First-principles data

Q: What does HSE06+D3 give for CAtN (space group R3m)?
A: The mass density is 4.450 g/cm³, the mean nearest-neighbor separation is 1.488 Å, the length of lattice vector a is 7.222 Å, the cell length c is 5.849 Å and the avg. 1NN shell distance (At site) is 2.150 Å.